HSE06-D3(BJ)//r2SCAN+rVV10 gives the etch step (*Si)SiH3 → *SiH + SiH2(g) (SiH2 leaving; once the site has reacted with 2 H2) on hydrogen-passivated Si(100)-2×1 surface with one hydrogen atom on each dimer atom (1.18 nm² supercell) (remark: r2SCAN+rVV10 missed its lab check on desorption; may include the relief of strain in an etched pit) a reaction energy (to the separated products) of 2.87 eV.